{"formula": "ordered Cd₀.₅Zn₀.₅O", "sg": "Pmn2₁", "case": "holes", "xc": "HSE06 + spin-orbit coupling", "S (900 K, doping 1e+18 cm⁻³) [uV/K]": 805, "S (900 K, doping 1e+19 cm⁻³) [uV/K]": 608, "S (900 K, doping 1e+20 cm⁻³) [uV/K]": 410, "S (900 K, doping 1e+21 cm⁻³) [uV/K]": 218}
{"formula": "LaYO2(O2)", "sg": "Cm", "case": "electrons", "xc": "HSE06 + spin-orbit coupling", "S (900 K, doping 1e+18 cm⁻³) [uV/K]": -797, "S (900 K, doping 1e+19 cm⁻³) [uV/K]": -599, "S (900 K, doping 1e+20 cm⁻³) [uV/K]": -402, "S (900 K, doping 1e+21 cm⁻³) [uV/K]": -212}
{"formula": "GeHgSe", "sg": "C2/m", "case": "holes", "xc": "r²SCAN + spin-orbit coupling", "remark": "The undoped crystal's own electrons and holes change the coefficient by 10 μV/K or more up to 10²⁰ per cm³ at 300 K, up to 10²⁰ at 600 K and up to 10²⁰ at 900 K, and the second set's often at heavier doping and lower temperature too. Those values, of which some even have their sign reversed, hang on the overlap, and on giving electrons and holes the same relaxation time. r2SCAN can close a real gap. HSE06 gives these bands no gap", "S (900 K, doping 1e+18 cm⁻³) [uV/K]": -40, "S (900 K, doping 1e+19 cm⁻³) [uV/K]": -39, "S (900 K, doping 1e+20 cm⁻³) [uV/K]": -34, "S (900 K, doping 1e+21 cm⁻³) [uV/K]": 26}
{"formula": "La2Ti2O7", "sg": "C2/m", "case": "holes", "xc": "r²SCAN + spin-orbit coupling", "S (900 K, doping 1e+18 cm⁻³) [uV/K]": 844, "S (900 K, doping 1e+19 cm⁻³) [uV/K]": 645, "S (900 K, doping 1e+20 cm⁻³) [uV/K]": 447, "S (900 K, doping 1e+21 cm⁻³) [uV/K]": 252}
{"formula": "ordered Hg₀.₅Cd₀.₅S", "sg": "P3m1", "case": "electrons", "xc": "HSE06 + spin-orbit coupling", "S (900 K, doping 1e+18 cm⁻³) [uV/K]": -368, "S (900 K, doping 1e+19 cm⁻³) [uV/K]": -185, "S (900 K, doping 1e+20 cm⁻³) [uV/K]": -65}
{"formula": "ZnIn₂Te₄ (zinc indium telluride)", "sg": "P4̄2m", "case": "holes", "xc": "HSE06 + spin-orbit coupling", "S (900 K, doping 1e+18 cm⁻³) [uV/K]": 624, "S (900 K, doping 1e+19 cm⁻³) [uV/K]": 430, "S (900 K, doping 1e+20 cm⁻³) [uV/K]": 251, "S (900 K, doping 1e+21 cm⁻³) [uV/K]": 112}
{"formula": "C₃N₆Sm₂", "sg": "C2/m", "case": "electrons", "xc": "HSE06 hybrid DFT", "S (900 K, doping 1e+18 cm⁻³) [uV/K]": -690, "S (900 K, doping 1e+19 cm⁻³) [uV/K]": -492, "S (900 K, doping 1e+20 cm⁻³) [uV/K]": -294, "S (900 K, doping 1e+21 cm⁻³) [uV/K]": -99}
{"formula": "AsBiCa₂O₆", "sg": "Cmc2₁", "case": "holes", "xc": "r²SCAN + spin-orbit coupling", "remark": "The holes are so heavy that they may hop rather than move in bands, which the calculation assumes", "S (900 K, doping 1e+18 cm⁻³) [uV/K]": 799, "S (900 K, doping 1e+19 cm⁻³) [uV/K]": 601, "S (900 K, doping 1e+20 cm⁻³) [uV/K]": 402, "S (900 K, doping 1e+21 cm⁻³) [uV/K]": 197}
{"formula": "O₁₄Tl₃V₅", "sg": "P31m", "case": "holes", "xc": "HSE06 + spin-orbit coupling", "S (900 K, doping 1e+18 cm⁻³) [uV/K]": 770, "S (900 K, doping 1e+19 cm⁻³) [uV/K]": 571, "S (900 K, doping 1e+20 cm⁻³) [uV/K]": 372, "S (900 K, doping 1e+21 cm⁻³) [uV/K]": 171}
{"formula": "Ba₂N₈Si₅", "sg": "Pmn2₁", "case": "holes", "xc": "HSE06 + spin-orbit coupling", "S (900 K, doping 1e+18 cm⁻³) [uV/K]": 768, "S (900 K, doping 1e+19 cm⁻³) [uV/K]": 570, "S (900 K, doping 1e+20 cm⁻³) [uV/K]": 371, "S (900 K, doping 1e+21 cm⁻³) [uV/K]": 172}
{"formula": "HfTiS4", "sg": "C2/m", "case": "electrons", "xc": "r²SCAN + spin-orbit coupling", "remark": "The undoped crystal's own electrons and holes change the coefficient by 10 μV/K or more up to 10¹⁹ per cm³ at 600 K and up to 10²⁰ at 900 K, and the second set's often at heavier doping and lower temperature too. Those values, of which some even have their sign reversed, hang on the gap, and on giving electrons and holes the same relaxation time. r2SCAN usually makes a gap too narrow. HSE06 gives these bands a gap of 1.09 eV", "S (900 K, doping 1e+18 cm⁻³) [uV/K]": 60, "S (900 K, doping 1e+19 cm⁻³) [uV/K]": -106, "S (900 K, doping 1e+20 cm⁻³) [uV/K]": -343, "S (900 K, doping 1e+21 cm⁻³) [uV/K]": -179}
{"formula": "Tb3WB7", "sg": "Cmcm", "case": "electrons", "xc": "r²SCAN + spin-orbit coupling", "remark": "The undoped crystal's own electrons and holes change the coefficient by 10 μV/K or more up to 10²¹ per cm³ at 300 K, up to 10²¹ at 600 K and up to 10²¹ at 900 K, and the second set's often at heavier doping and lower temperature too. Those values hang on the overlap, and on giving electrons and holes the same relaxation time. r2SCAN can close a real gap. In the DFT code and without spin-orbit coupling, HSE06 gives these bands no gap", "S (900 K, doping 1e+18 cm⁻³) [uV/K]": 0, "S (900 K, doping 1e+19 cm⁻³) [uV/K]": -1, "S (900 K, doping 1e+20 cm⁻³) [uV/K]": -4, "S (900 K, doping 1e+21 cm⁻³) [uV/K]": -29}
{"formula": "BaMo₂O₁₂P₂", "sg": "P2₁/c", "case": "holes", "xc": "r²SCAN + spin-orbit coupling", "remark": "The holes are so heavy that they may hop rather than move in bands, which the calculation assumes", "S (900 K, doping 1e+18 cm⁻³) [uV/K]": 843, "S (900 K, doping 1e+19 cm⁻³) [uV/K]": 644, "S (900 K, doping 1e+20 cm⁻³) [uV/K]": 446, "S (900 K, doping 1e+21 cm⁻³) [uV/K]": 246}
{"formula": "AsCdGaS", "sg": "R3m", "case": "electrons", "xc": "r²SCAN + spin-orbit coupling", "S (900 K, doping 1e+18 cm⁻³) [uV/K]": -325, "S (900 K, doping 1e+19 cm⁻³) [uV/K]": -152}
{"formula": "Ge₃La₄", "sg": "I4̄3d", "case": "electrons", "xc": "HSE06 + spin-orbit coupling", "S (900 K, doping 1e+18 cm⁻³) [uV/K]": 35, "S (900 K, doping 1e+19 cm⁻³) [uV/K]": 30, "S (900 K, doping 1e+20 cm⁻³) [uV/K]": -20, "S (900 K, doping 1e+21 cm⁻³) [uV/K]": -124}
{"formula": "Cd₂HgS₂Se", "sg": "Cmc2₁", "case": "electrons", "xc": "r²SCAN + spin-orbit coupling", "S (900 K, doping 1e+18 cm⁻³) [uV/K]": -350, "S (900 K, doping 1e+19 cm⁻³) [uV/K]": -176, "S (900 K, doping 1e+20 cm⁻³) [uV/K]": -64}